| compound | space group | system | functional | remark | result |
|---|---|---|---|---|---|
| reaction of adsorbed Mo(acac) with adsorbed O to give adsorbed Mo and adsorbed CH₃C(O)₂CHC(CH₃)O on Mo(111) | - | acac: acetylacetonate | RPBE//rev-vdW-DF2 | the saddle is only one stage's, and another may be higher; DFT didn't follow the whole path | activation barrier from reactants adsorbed at infinite separation 1.48 eV |
| α-cristobalite SiO₂(101) with 4.9 single Si-OH groups per nm² | - | reaction O-Mn(C5H5)* + H2S → O-Mn(SH)* + CpH (co-reactant's ligand exchange; following O-H* + MnCp2 → O-Mn(C5H5)* + CpH; the grafted Mn is bonded to one O and one OH of the surface), 1.63 nm² cell | transition-state theory on r2SCAN+rVV10 | this method missed its lab check on barriers; the reference surface isn't in its lowest form; the reference surface relaxed to a lower form | log₁₀ of the first-order rate constant for reaction from the adsorbed state, in s⁻¹, at 300 °C 9.5; log₁₀ of the first-order rate constant for reaction from the adsorbed state, in s⁻¹, at 400 °C 9.9 |
| non-crystalline ZrSiO₄ | - | one Kr atom, at one cell's lowest site, centred 2.37 Å from the nearest atom of the undisturbed glass, closest contact Kr to O 2.79 Å, at rest | r2SCAN+rVV10 | a learned potential made the glass | rigid-host harmonic ω_max of the guest 150 cm-1; 2nd highest harmonic frequency of the guest (host atoms fixed) 90 cm-1; 3rd highest guest harmonic frequency in the frozen-host approximation 80 cm-1 |
| first TS of aqueous Si–N scission in the silicon nitride cluster model Si(NH₂)F₂–N(SiH₃)₂ by HF with added HCl | - | 3 further explicit waters, etchant at 1 mol/L, its parts already together, associative path; at this point: Si-F forms and H transfer | B3LYP-D4/C-PCM | - | Si–N distance to the leaving group 1.680 Å; imaginary frequency magnitude 148 cm-1; forming Si–F bond distance 2.368 Å; angle between the forming bond and the leaving-group bond 83 ° |
| clean Si₀.₅Ge₀.₅(100)-p(2×2) with asymmetric dimers after uptake of 9.8 Cl/nm² | - | 1.23 nm² cell | r2SCAN+rVV10 | a rebuilt layer, which a real surface needn't reach; one random arrangement of the alloy; this method missed its lab check on level shifts | shift of the vacuum level from the unmodified surface, relative to the potential deep in the slab 0.32 eV |
| reaction Ir(CH2CHCH2)(CO)3(g) + 6 N2O(g) → Ir(s) + 3 CO2(g) + 3 CO(g) + 5/2 H2(g) + 6 N2(g) | - | - | CCSD(T) with measured sublimation enthalpies | - | ΔH(298 K) of reaction -16.97 eV |
| Si | - | Bi–vacancy pair (Bi(Si)–Va(Si)), charge -1, spin 1, about C3v symmetry, nucleus: Si with 3 Si at 2.34 to 2.36 Å, with the most spin, mean of 3 alike | DFT-HSE06 | the isotropic part lacks core polarization | ²⁹Si principal hyperfine coupling constant (smallest in magnitude) -149 MHz; ²⁹Si principal hyperfine coupling constant (intermediate in magnitude) -149 MHz; ²⁹Si principal hyperfine coupling constant of largest magnitude -205 MHz |
| reaction Rh(Me-amd)(CO)2* → Rh(CH3NC(CH3)NCH2)(CO)2* + H* on Rh(111) | - | Me-amd: N,N'-dimethylacetamidinate | rev-vdW-DF2 | this method missed its lab check; a ligand is bound by another atom than usual | activation energy from the adsorbed reactant 0.70 eV |
| 4H-SiC(112̄0), clean before adsorbing 14.9 H nm⁻² | - | 1.07 nm² cell | r2SCAN+rVV10 | this method missed its lab check on level shifts | valence-band maximum (VBM) of the upper half-slab on the absolute vacuum scale -5.48 eV; conduction band edge of the slab's upper half on the absolute (vacuum) scale -2.12 eV |
| a free-standing (011) film of 8 cation layers cut from polar orthorhombic (Pca21) Hf0.5Zr0.5O2 | - | polar axis c, Hf and Zr in alternate planes, with 2 × (F⁻ added on the positive face and O replaced by F on the negative face) per 37 Å² cell | one-shot HSE06 on r2SCAN+rVV10 orbitals and geometries | not checked against measurements; includes the effect of the field from its faces' net charge; it may have no barrier to the lower form; only metastable | surface excess energy per unit area, averaged over the top and bottom surfaces and referenced to the crystal and free HF and H₂O at 0 K 0.680 J/m^2; ΔE vs. bulk m-phase (P21/c) and free HF and H₂O at 0 K 264.9 meV per cation |
| hydrolysis of the Ge–O bond in the GeO₂ cluster model Ge(OGeH₃)₂(OH)-OGeH₃ by H2O in aqueous solution | - | 3 further explicit waters, in pure water, associative path | r2SCAN-D4/SMD//B3LYP-D4 | this method missed its lab check | G(reactant complex) − G(separated reactants) at 25 °C 4.7 kJ mol⁻¹; ΔG‡(TS1) relative to separated reactants (Ge–O formation + 2 H transfers, 25 °C) 48.9 kJ mol⁻¹; free energy of intermediate 1 (adduct) at 25 °C with respect to the separated reactants 28.9 kJ mol⁻¹; G(INT2, adduct) − G(separated reactants) at 25 °C 27.9 kJ mol⁻¹; free energy of the second transition state (Ge–O bond breaking) relative to the isolated reactants at 25 °C 31.2 kJ mol⁻¹; Gibbs free energy of the product complex relative to the separated reactants at 25 °C 11.9 kJ mol⁻¹ |
| the gas-phase dissociation AsH(NEtMe)2 → As(NEtMe)2 + H | - | - | r2SCAN-D4//ωB97X-D3(BJ) | not checked against measurements | bond dissociation energy at 0 K 2.74 eV |
| amorphous Ga-Zn oxide (Ga:Zn = 5:1) | - | Ga atom (bonded to 4 O; 3.68 Å from the defect) at an O vacancy holding two H (charge 0; as two H on metals; the missing O was bonded to 3 Ga; nearest metals Ga at 1.9 Å, Ga at 2.1 Å, Ga at 2.6 Å, Ga at 3.0 Å and Ga at 3.4 Å) | DFT-r2SCAN | such values missed their lab check; a learned potential made the glass | C_Q(⁷¹Ga) -18.1 MHz; asymmetry parameter of the nuclear quadrupole interaction 0.35 |
| GaSb | F-43m | Mg on Ga's site at the Sb core of the 90° Shockley partial, Burgers vector 1/6⟨112⟩, line along ⟨110⟩, glide plane (111), core structure: glide set, with the double-period reconstruction, one defect per 17.3 Å of line | HSE06 on r2SCAN geometries | the same calculation in r2SCAN missed its lab check in Si; includes the potential of a charged line, which depends on the cell; an electronic state is unsure | defect–dislocation interaction energy, attraction counted as positive, Fermi energy 0.1 eV above the valence band edge 0.64 eV; defect–dislocation interaction energy, attraction counted as positive, Fermi energy 0.58 eV above the valence band edge 0.64 eV |
| pristine monoclinic ZrO₂(1̄11) | - | C atom (in C3H5O2; bonded to 2 O and C) of reacted EtCOOH (split into C3H5O2 (on Zr) and H (on O)), coverage 0.75 per nm² | r2SCAN+rVV10 | other products may be lower | d_min(C–O) 1.26 Å; d_max(C–O) 1.28 Å; interatomic distance between bonded C atoms 1.50 Å; height along the surface normal, measured from the adsorbate-free slab's topmost heavy atom 1.3 Å |
| oxidative addition reaction Ru(CH₂CHCH₂)₂ + N₂H₄ → Ru(CH₂CHCH₂)₂(NH₂)₂ in the gas phase | - | - | ωB97M-V//ωB97X-D3(BJ) | this method missed its lab check on activation energies; spin-contaminated | TS enthalpy at 298 K relative to separated reactants (singlet pathway, step 2 of 2) 27.2 kJ mol⁻¹ |
| SiH₂I₂ adsorbed on the bare (110) facet of Ta | - | coverage 0.81 per nm², reacted: split into SiH (on Ta), H (on Ta) and 2 × I (on Ta), 1 Si-H and 2 I-Si bonds opened | vdW-DF2 | - | shortest bond from adsorbate Si to surface Ta 2.55 Å |
| a-InGaO (In:Ga = 1:2) | - | Ga atom (bonded to 4 O; 2.52 Å from the defect) at interstitial H (charge +1; as a hydroxyl; nearest metals Ga at 2.5 Å, Ga at 2.6 Å, Ga at 2.8 Å, Ga at 2.9 Å and In at 3.1 Å) | HSE06 on r2SCAN geometries | such values missed their lab check; a learned potential made the glass; includes a lasting rearrangement of the glass | C_Q(⁷¹Ga) -16.6 MHz |
| an extra Y atom in amorphous Ni55W45 | - | relaxed from the largest voids, mean over sites | RPBE on r2SCAN geometries | not checked against measurements; a learned potential made the glass; other atoms move most in some hops | E_sol at the TS of the minimum-barrier hop (vs. bulk Y) 2.86 eV |
| MgO | Fm-3m | Al on Mg's site next to F on O's site, in its lowest form at each charge | DD-r2SCAN | the pair may not be bound; not checked against measurements | ΔV_rel (q = +2, EF = EV) 0.7 Å³; relaxation volume of the defect with charge +2, electron chemical potential at the CBM 21.4 Å³; lower bound over defect orientations of the formation energy change per unit tensile biaxial strain in the (001) plane, charge +2, Fermi level at VBM -22 meV/%; largest (most positive) strain derivative of the formation energy among defect orientations, (001) biaxial tension, charge state +2, Fermi level at the valence band maximum 11 meV/%; strain derivative of the defect formation energy for uniaxial stress along [110] (tensile strain positive), charge state +2, EF at the VBM, minimum over defect orientations -10 meV/%; strain coefficient of the formation energy (tension positive) for uniaxial loading along [110] with free lateral relaxation, most positive over orientations, charge +2, Fermi level at EV 5 meV/% |
| the gas-phase protolysis Si(CH3)3(N(CH3)2) + CH3SH → Si(CH3)2(N(CH3)2)(SCH3) + CH4 | - | - | transition-state theory with Eckart tunneling on ωB97M-V//ωB97X-D3(BJ) | this method missed its lab check on rates | log10 per-collision reaction probability (HPL, 100 °C) -34.8; log10 per-collision reaction probability (HPL, 200 °C) -28.8; log10 per-collision reaction probability (HPL, 300 °C) -24.8; log10 per-collision reaction probability (HPL, 400 °C) -22.0 |
| the reaction MoF5* + Si* → MoF4* + SiF* on Si-terminated Mo5Si3(110) | - | - | r2SCAN+rVV10//rev-vdW-DF2 | this method puts whole depositions too far uphill | energy of reaction with all species adsorbed separately -0.56 eV |
| GaN | - | Ca-Mn pair (Ca(Ga)–Mn(Ga)), charge +1, spin 1, about Cs symmetry, nucleus: Ga with 4 N at 1.88 to 2.08 Å, 3.31 Å from the atom with the most spin, mean of 2 alike | DFT-HSE06 | the isotropic part lacks core polarization | A_iso(⁶⁹Ga) 23.5 MHz; anisotropic part (A∥ − a_iso)/2 of the ⁶⁹Ga hyperfine interaction 1.35 MHz |
| gaseous GeFBr3 | - | name: tribromofluorogermane | binary-encounter-Bethe (BEB) theory on Hartree-Fock orbitals with an ωB97M-V threshold | this method missed its lab check | total electron-impact ionization cross section at the peak 14.1 Å² |
| amorphous InGaZnO4 with 6.9 OH per nm² | - | band of the O-H stretch of weakly hydrogen-bonded OH bonded to Ga and In (one mode per cell) at the reacting site after the step O-H* + SiH3(NiPr2) → O-SiH3* + HNiPr2, 1.2 nm² cell | DFT-PBEsol | not checked against measurements; one small patch, and a learned potential made the glass; the product may have lower forms; rough, from few k-points | IIR per cell (in-plane, x + y) 460 km/mol |
| Ge | Fd3̄m, cubic | Te dopant on the Ge lattice site at the Shockley partial with 30° between its line and Burgers vector, Burgers vector 1/6⟨112⟩, line along ⟨110⟩, glide plane (111), core structure: glide set, with its core atoms paired along the line, one defect per 16.1 Å of line | HSE06 on r2SCAN geometries | the same calculation in r2SCAN missed its lab check in Si; an electronic state is unsure | defect–dislocation interaction energy, attraction counted as positive, Fermi energy 0.11 eV above the valence band edge 0.35 eV; defect–dislocation interaction energy, attraction counted as positive, Fermi energy 0.61 eV above the valence band edge 1.19 eV |
| reaction Si2H6* + F* → SiH3SiH2* + HF* on Si-terminated MnP-type RhSi(011) (axes b < a < c) precovered with 10.1 F per nm² | - | 1.58 nm² cell | optB88-vdW//rev-vdW-DF2 | the same calculation in rev-vdW-DF2 missed its lab check on clean surfaces' barriers; the surface itself rearranges; an adsorbed state may be short-lived; the layer has a lower arrangement that the search missed; the barrier may be too high, as the path starts above the reactants' lowest state; the layer rearranges into a lower form than its reference; may include a further rebuilding of the surface; a lower path, on which other bonds change too, may exist | activation barrier from reactants adsorbed at infinite separation 3.01 eV |
| anatase TiO2 with 3 B for Ti and 1 interstitial B in 12 formula units | - | lowest arrangement found, stress-free, space group P1 | DD-PBE0 on r2SCAN+rVV10 geometries | not checked against measurements | calculated electronic band gap 4.39 eV |
| the reaction Hf(CH3)(Cp)* → Hf(Cp)* + CH3* on Hf/N-terminated HfN(100) | - | - | rev-vdW-DF2 | this method puts whole depositions too far uphill | energy of reaction with all species adsorbed separately 0.84 eV |
| Si–N bond-breaking reaction of Si(NHSiH₃)₂F-NHSiH₃ (a cluster representing silicon nitride) with HF and H₃PO₄ in water | - | 3 further explicit waters, etchant at 1 mol/L, its parts already together, associative path | ωB97M-V/SMD//B3LYP-D4 | this method missed its lab check; another of the molecules may react from a side branch more easily; rough, as its top isn't a saddle; ωB97M-V's Si-N barriers are far below those from measured etch rates | in vacuo electronic energy contribution to the free energy of activation at 25 °C -61.8 kJ mol⁻¹; ZPE part of the Gibbs barrier (25 °C) 10.5 kJ mol⁻¹; thermal enthalpy component of the free energy barrier at 25 °C -0.4 kJ mol⁻¹; entropic barrier −TΔS‡ at 25 °C 57.0 kJ mol⁻¹ |
| shorted capacitor of tetragonal (P42/nmc) Hf0.5Zr0.5O2 (100) between O-ended IrO2(100) electrodes | - | 8 cation planes thick, ordered alloy, clamped to the polar phase's lattice, pseudocubic indices, fourfold axis in the plane along the polar phase's long axis, rutile IrO2 strained to fit the film, abrupt single-domain model, at the wider of its two interfaces | r2SCAN+rVV10 | not checked against measurements; an electrode reconstructed; the film reconstructed here | surface density of contacts between the film's O and the electrode's Ir 7.6 per nm²; smallest interatomic separation between film-side O and electrode-side Ir 1.95 Å; ⟨d⟩ of O(film)–Ir(electrode) contacts 1.99 Å; surface density of contacts between the film's Zr and the electrode's O 3.8 per nm²; smallest interatomic separation between film-side Zr and electrode-side O 2.05 Å; ⟨d⟩ of Zr(film)–O(electrode) contacts 2.16 Å |
| monoclinic Ga₂O₃ | - | Fe-Mg pair (Fe(Ga)–Mg(Ga)), charge 0, spin 2, on the Ga site with 6 O at a mean 2.00 Å and the Ga site with 6 O at a mean 2.00 Å, about C1 symmetry, nucleus: O with 2 Ga at 1.87 to 1.99 Å and 1 Fe at 1.89 Å, 1.89 Å from the atom with the most spin | DFT-HSE06 | - | smallest-magnitude principal value of the ¹⁷O hyperfine tensor -3.92 MHz; intermediate-magnitude principal value of the ¹⁷O hyperfine tensor -8.47 MHz; ¹⁷O A-tensor eigenvalue of largest magnitude -13.5 MHz; core-polarisation term of the isotropic ¹⁷O HFCC 1.19 MHz |